Within RPBE, Ti incorporated on the Cu sublattice (Ti_Cu) in intermetallic CuAl (space group C2/m) (Cu 4i site having Al as its 1NN at 2.49 Å, cell setting with β = 125°) (remark: not checked against measurements) is found to have a formation energy relative to that of Ti's most stable site (extreme Cu-rich limit, where a native defect costs no energy) of 0.27 eV, a formation energy relative to that of Ti's most stable site (extreme Al-rich limit, where a native defect costs no energy) of 0.00 eV and a formation energy relative to that of Ti's most stable site (chemical potentials midway between their two extremes) of 0.00 eV. the reaction Ti(N(CH3)2)2CpN* + H* → Ti(N(CH3)2)CpN* + HN(CH3)2* on N/Ti-terminated TiN(100) was studied in r²SCAN+rVV10//rev-vdW-DF2 (remark: the same calculation in rev-vdW-DF2 missed its lab check), where its activation barrier from the separately adsorbed reactants equals 1.10 eV. The reaction N-H* + Hf(MeCp)2Me(OMe) → N-Hf(MeCp)2(OMe)* + CH4 (Hf(MeCp)2Me(OMe) = methoxo(methyl)bis(methylcyclopentadienyl)hafnium) at a full inhibitor layer of acetylacetone (enol) (bound by Hacac + NH2* → C5H7O2* + NH3; 3.4 per nm²) on amorphous Si3N4 with 4.3 NH2 and 4.3 NH per nm² (1.16 nm² cell, gas at 10 Pa) was studied in transition-state theory on optB88-vdW//r²SCAN+rVV10 (remark: not checked against measurements; from a constrained structure, not a true saddle; its edge-sharing tetrahedra may be unusually reactive; one patch of a glass that a learned potential made; the slab has a lower form; with estimated vibrations), where its log10 of the rate constant of the reaction from the adsorbed state in s⁻¹ (250 °C) equals -64.0. An Al atom (bonded to 5 O at 1.82 to 1.87 Å; 4.0 Å into the amorphous Al2O3 from the interface) in a stack of Al₂O₃ on In₀.₅Ga₀.₅As(001) (cation-term.) was studied in HSE06 (remark: one small model of the interface; the alloy is an ordered stand-in), where its intrinsic-atomic-orbital (IAO) charge of Al (ground state) equals 1.33 e. the gas-phase protolysis Ru(C2H5)Cp(CO)2 + HI → Ru(C2H5)I(CO)2 + CpH was studied in ωB97M-V//ωB97X-D3(BJ) (remark: this method missed its lab check on activation energies), where its activation enthalpy at 298 K (from separated reactants, singlet path) equals 112.5 kJ/mol. Mg in place of one Si atom in the top plane of the Si-terminated NiSi2(111) surface was studied in r²SCAN+rVV10 on rescaled rev-vdW-DF2 geometries (remark: the same calculation in rev-vdW-DF2 missed its lab check on pure metals), where its substitution energy (Mg taken from solid Mg, Si returned to solid Si) equals -0.47 eV and its segregation energy (from the like site 4.6 Å deep, negative if this site is favored) equals -0.15 eV. Within PBEsol on rescaled r²SCAN geometries (VASP), one Al atom replacing one C atom at the (5,3)-type triple Shockley SF on (0001) in SiC (space group P6₃mc) (polytype: 4H, Zhdanov order: toward the Si face, charge: -1, reference: same defect at the bulk cubic site on the polar fault's lower-energy side) (remark: not checked against measurements; uncertain by about 0.01 eV from the potential step across the fault) is found to have a site energy (0.9 Å from the fault's middle towards the cation face, in cubic stacking) of 0.001 eV and a site energy (1.6 Å from the fault's middle towards the anion face, in cubic stacking) of 0.105 eV. Within B2GP-PLYP-D3(BJ)//ωB97X-D3(BJ), gaseous ZrF4(OMe2) (name: (dimethyl ether)tetrafluorozirconium) (remark: not checked against measurements; the ion is at best metastable) is found to have an anion vertical detachment energy of 1.02 eV. P42/nmc tetragonal ZrO₂, Ga on 6.25% of cation sites, compensating O vacancies on 1.56% of O sites (film constrained in plane to the (111) net of the polar phase, biaxially strained by +1%, own lowest-energy orientation, alloy modeled by one Zr₃₀Ga₂O₆₃ SQS) was studied in r²SCAN+rVV10, where its density equals 5.968 g/cm³ and its effective polar phonon frequency equals 200 cm-1. Within transition-state theory on HSE06-D3(BJ)//r²SCAN+rVV10, the reaction O-H* + HfCl4 → O-HfCl3* + HCl at a full inhibitor layer of ethanol (bound by EtOH + OH* → C2H5O* + H2O; 5.4 per nm²) on amorphous Al₂O₃ surface with an OH density of 7.2 nm⁻² (10 Pa gas pressure, 1.11 nm² cell) (remark: not checked against measurements; one patch of a glass that a learned potential made; the slab has a lower form; with estimated vibrations) is found to have a log10 of the rate constant of the reaction from the adsorbed state in s⁻¹ (250 °C) of 3.1. Si3Ge (P-4m2) with Sn on 2.08% of the Ge sites (2.5×10²⁰ cm⁻³) (ordered alloy, periodic array of neutral dopants, at the undoped r2SCAN lattice, no spin-orbit coupling) was studied in TASK on r²SCAN geometries (remark: not checked against measurements), where its energy of the conduction valley at 0.33 of the way from Γ to Z relative to the band edge (undoped host) equals 0.254 eV and its change on doping in the energy of the conduction valley at 0.33 of the way from Γ to Z relative to the band edge equals 0.002 eV. an intermediate complex in the gas-phase protolytic reaction between TaCl₅ and N₂H₄ forming Ta(NH₂NH)Cl₄ and HCl (2S + 1 = 1, sole reacting bonds: old H-N, new Ta-N) was studied in r²SCAN-D4//ωB97X-D3(BJ) (remark: not checked against measurements), where its enthalpy at 298 K relative to the separated reactants equals -34.3 kJ/mol. (101̄0) cleavage through a layer of substitutional B on Al sites in aluminum nitride (AlN) (space group P6₃mc) (wurtzite phase, B areal density 1.62 nm⁻² (1 per 4 in-plane primitive cells), neutral supercell, cleavage plane between atomic layers separated by 1.79 Å, mixed Al/N termination on each side, B in the uncleaved crystal) was studied in r2SCAN, where its Bader charge of B equals 2.16 e, its shortest B-N distance equals 1.666 Å and its expansion normal to the sheet equals -0.09 Å. A Ga atom (neighbours O at 1.83, 1.86 and 1.87 Å; nearest metal Zn at 2.64 Å; 4.53 Å from the defect) with the most spin in its sphere at an O vacancy holding one H (charge 0; as H on metal; the missing O was bonded to 2 Ga and 1 Zn; nearest metals Ga at 1.9 Å, Ga at 2.0 Å, Zn at 2.1 Å, Ga at 2.6 Å and Zn at 3.1 Å) in amorphous Ga-Zn oxide (Ga:Zn = 2:1) was studied in HSE06 on r²SCAN geometries (remark: not checked against measurements; a learned potential made the glass; this method's Ga and In couplings were 30 to 70% too small in two measured radicals; the isotropic part lacks core polarization; this form is never the stable one in HSE06), where its isotropic ⁶⁹Ga hyperfine coupling equals 2269 MHz, its principal ⁶⁹Ga hyperfine value (smallest in size) equals 2193 MHz, its principal ⁶⁹Ga hyperfine value (middle in size) equals 2195 MHz and its principal ⁶⁹Ga hyperfine value (largest in size) equals 2419 MHz. Within rev-vdW-DF2, cyclo[CH₂CHCHCHCHCH]* decomposition to C₆H₆* and adsorbed atomic hydrogen on the (101̄1) surface of ruthenium (remark: this method missed its lab check; the saddle is mainly another motion than the bond's breaking) is found to have an activation barrier from the adsorbed reactant of 0.26 eV. SiGe (F-43m) with B on 6.25% of the Ge sites (1.5×10²¹ cm⁻³) (ordered alloy, periodic array of neutral dopants, at the undoped r2SCAN lattice, no spin-orbit coupling) was studied in LAK on r²SCAN geometries (remark: the same calculation in HSE06 missed its lab check), where its calculated change in the band gap (undoped host with as many holes in jellium) equals 0.030 eV, its optical effective mass (undoped host with as many holes in jellium) equals 0.365 m_e and its unscreened plasma energy (undoped host with as many holes in jellium) equals 2.35 eV.